Simulation summary

formula	symmetry	method	modulus of elasticity in shear [GPa]	Young modulus [GPa]
HgBiCs2Br6	Fm-3m, no. 225	r2SCAN+rVV10	7	20